DFT results

Crystal & System & Functional & Remark & Fragmentation energy at 0 K [eV] \\
\hline
gas-phase dissociation Nb(NtBu)F2⁻ → NbF2 + NtBu⁻ & - & ωB97M-V//ωB97X-D3(BJ) & not checked against measurements & 6.09 \\
gas-phase dissociation SeF6⁺ (in loosely held pieces) → SeF5⁺ + F & - & ωB97M-V//ωB97X-D3(BJ) & not checked against measurements & 0.17 \\
gas-phase dissociation Mo(CO)4(CNMe)⁺ → Mo(CO)4 + CNMe⁺ & CNMe: methyl isocyanide & ωB97M-V//ωB97X-D3(BJ) & not checked against measurements; far from the other functionals & 6.11 \\
breakup of the free negative ion SiF2Cl2⁻ into SiF2Cl and Cl⁻ fragments & - & ωB97M-V//ωB97X-D3(BJ) & not checked against measurements & 1.86 \\
reaction BCl2(NH2)⁺(g) → BCl(NH2)⁺(g) + Cl(g) & - & ωB97M-V//ωB97X-D3(BJ) & not checked against measurements & 1.37 \\
gas-phase dissociation AlH2(NMe3)⁺ → AlH2⁺ + NMe3 & - & ωB97M-V//ωB97X-D3(BJ) & not checked against measurements & 3.03 \\
the gas-phase dissociation Ir(MeCp)(chd)⁻ (rearranged) → Ir(MeCp)⁻ + chd & chd: 1,3-cyclohexadiene & ωB97M-V//ωB97X-D3(BJ) & not checked against measurements; the ion is at best metastable & 2.93 \\
reaction PO(OH)⁺(g) → P(OH)⁺(g) + O(g) & - & ωB97M-V//ωB97X-D3(BJ) & not checked against measurements & 4.53 \\
gas-phase dissociation B(NMe2)2⁻ → B(NMe2) + NMe2⁻ & - & ωB97M-V//ωB97X-D3(BJ) & not checked against measurements; the ion is at best metastable & 2.68 \\
reaction HNiPr2⁺(g) → (CH3)2CHNHC(CH3)2⁺(g) + H(g) & parent molecule: diisopropylamine & ωB97M-V//ωB97X-D3(BJ) & not checked against measurements & 0.82 \\
gas-phase dissociation GeMe3(NMe2)⁺ → GeMe2(NMe2)⁺ + CH3 & - & ωB97M-V//ωB97X-D3(BJ) & not checked against measurements & 1.76 \\
the gas-phase dissociation SnH2Et2⁻ → SnHEt2⁻ + H & - & ωB97M-V//ωB97X-D3(BJ) & not checked against measurements; the ion is at best metastable & 0.92 \\
breakup of the free negative ion H2NO⁻ into NH2 and O⁻ fragments & - & ωB97M-V//ωB97X-D3(BJ) & not checked against measurements & 2.53 \\
gas-phase dissociation nBuSH⁻ (in loosely held pieces) → CH3CH2CH2CHSH + H⁻ & parent molecule: 1-butanethiol & ωB97M-V//ωB97X-D3(BJ) & not checked against measurements; the ion is at best metastable & 2.59 \\
dissociation of gaseous AlClBr2⁺ into AlBr2 and Cl⁺ & - & ωB97M-V//ωB97X-D3(BJ) & not checked against measurements & 7.40 \\
gas-phase dissociation IrCp(NMe3)⁺ (rearranged) → IrCp⁺ + NMe3 & - & ωB97M-V//ωB97X-D3(BJ) & not checked against measurements & 2.90 \\
dissociation of GaHBr2⁻ into GaBr2⁻ and H in the gas phase & - & ωB97M-V//ωB97X-D3(BJ) & not checked against measurements & 1.41 \\
the gas-phase dissociation ZrCp2Cl⁻ → ZrCp2⁻ + Cl & - & ωB97M-V//ωB97X-D3(BJ) & not checked against measurements; a ground state's spin is unsure & 5.49 \\
reaction IrFCl2⁺(g) → IrCl2⁺(g) + F(g) & - & ωB97M-V//ωB97X-D3(BJ) & not checked against measurements; a ground state's spin is unsure & 3.26 \\
breakup of the free negative ion MoCl5⁻ into MoCl4 and Cl⁻ fragments & - & ωB97M-V//ωB97X-D3(BJ) & not checked against measurements & 2.49 \\
dissociation of SiH2(PH3)⁻ into SiH(PH3)⁻ and H in the gas phase & - & ωB97M-V//ωB97X-D3(BJ) & not checked against measurements & 2.64 \\
the gas-phase dissociation SiMe2(OMe)2⁺ → SiMe2(OMe)⁺ + OCH3 & - & ωB97M-V//ωB97X-D3(BJ) & not checked against measurements & 1.78 \\
gas-phase dissociation SbCl2(NHMe)⁻ → SbCl(NHMe) + Cl⁻ & - & ωB97M-V//ωB97X-D3(BJ) & not checked against measurements & 1.47 \\
the gas-phase dissociation CoF(CO)3⁻ → CoF(CO)2⁻ + CO & - & ωB97M-V//ωB97X-D3(BJ) & not checked against measurements; spin-contaminated & 0.75 \\